Computed values

According to BEEF-vdW, BiZnCu(110) surface [F-43m, #216] (6.6 Å slab) has a DOS within ~0.2 eV of E_F of 0.311 states/eV per atom.
According to optB88-vdW, the (101) surface of Y2SiS [I41/amd] (10.1 Å film) has a DOS within ~0.2 eV of E_F of 0.300 states/eV per atom.
According to r2SCAN meta-GGA, SnTi6Sb2(10-10) surface [P-62m, #189] (12.4 Å slab) has a DOS within ~0.2 eV of E_F of 1.079 states/eV per atom.
At the DFT-LDA level, V3Si2(100) surface [P4/mbm, #127] (6.3 Å slab) shows a DOS within ~0.2 eV of E_F of 1.166 states/eV per atom.
At the r2SCAN meta-GGA level, Cu5Ni(010) surface [Amm2, #38] (5.0 Å slab) shows a DOS within ~0.2 eV of E_F of 0.453 states/eV per atom.
At the GGA-PBEsol level, In2AgNi [Imm2, #44] shows a DOS within ~0.2 eV of E_F of 0.420 states/eV per atom and an average Fermi velocity of 7.611 10⁵ m/s.
According to HSE06 hybrid DFT, InCoRhSc [F-43m, #216] has a DOS within ~0.2 eV of E_F of 0.142 states/eV per atom.
According to GGA-PBEsol, Ga3ZnLa [P21/m, #11] has a DOS within ~0.2 eV of E_F of 0.332 states/eV per atom, an isotropic shear modulus μ (Hill approximation) of 45.52 GPa, a polycrystalline Young's modulus (Hill) of 113.5 GPa, a polycrystalline Poisson's ratio ν (Hill average) of 0.247, a v_L (polycrystal) of 4.356 km/s and a speed of sound (shear waves, polycrystal) of 2.525 km/s.
At the HSE06 hybrid DFT level, the (10-10) surface of MnNi5 [P-62m] (3.7 Å film) shows a DOS within ~0.2 eV of E_F of 0.234 states/eV per atom, a spin polarization near E_F of 8.38 % and a maximum site-projected spin moment of 3.995 μB.
According to WC, the (100) surface of LaAu2Ag2 [I4/mmm] (6.0 Å film) has a DOS within ~0.2 eV of E_F of 0.499 states/eV per atom.
According to GGA-PBEsol, rutile VO2 [P42/mnm] has a DOS within ~0.2 eV of E_F of 0.502 states/eV per atom, a spin polarization near E_F of 81.81 % and a maximum site-projected spin moment of 0.860 μB.
At the r²SCAN+SOC level, ZnZr6Sb2(10-10) surface [P-62m, #189] (19.8 Å slab) shows a DOS within ~0.2 eV of E_F of 0.793 states/eV per atom.
According to optB86b-vdW, MgSc2O [R3m] has a DOS within ~0.2 eV of E_F of 0.789 states/eV per atom and an average Fermi velocity of 2.615 10⁵ m/s.
According to HSE06 hybrid DFT, Pd2LaBaSb2(11-20) surface [P-3m1, #164] (4.6 Å slab) has a DOS within ~0.2 eV of E_F of 0.935 states/eV per atom.
According to HSE06 hybrid DFT, InY2N [Cmcm, #63] has a DOS within ~0.2 eV of E_F of 0.597 states/eV per atom.
At the MVS level, Bi3Au3Ba(0001) surface [P63/m, #176] (12.0 Å slab) shows a DOS within ~0.2 eV of E_F of 0.256 states/eV per atom.
At the GGA-PBEsol level, a (100) film of MgPt2In (about 8 Å thick ({110} on the underlying tetragonal axes)) (remark: doubtful) shows a DOS within ~0.2 eV of E_F of 0.439 states/eV per atom.
According to OFR2, CrV [Imma, #74] has a DOS within ~0.2 eV of E_F of 0.799 states/eV per atom and an average Fermi velocity of 4.000 10⁵ m/s.
According to GGA-PBEsol, Al3NiCo4(11-20) surface [R3m, #160] (6.5 Å slab) has a DOS within ~0.2 eV of E_F of 0.998 states/eV per atom, a spin polarization near E_F of -54.38 % and a maximum site-projected spin moment of 1.878 μB.
At the GGA-PBEsol level, Sn2RhLa(100) surface [Cmcm, #63] (9.0 Å slab) shows a DOS within ~0.2 eV of E_F of 0.708 states/eV per atom.
According to HLE17, ScY3Mg2 [P4/mmm, #123] has a DOS within ~0.2 eV of E_F of 1.625 states/eV per atom.
At the GGA-PBEsol level, MnMoNbTa(110) surface [F-43m, #216] (6.6 Å slab) shows a DOS within ~0.2 eV of E_F of 1.102 states/eV per atom, a spin polarization near E_F of -6.64 % and a maximum site-projected spin moment of 2.241 μB.
According to rMS-RPBEl, NiZrSi(001) surface [I4/mmm, #139] (12.9 Å slab) has a DOS within ~0.2 eV of E_F of 0.606 states/eV per atom.
According to GGA-PBEsol, TaHf4N4 [I4/m, #87] has a DOS within ~0.2 eV of E_F of 0.293 states/eV per atom.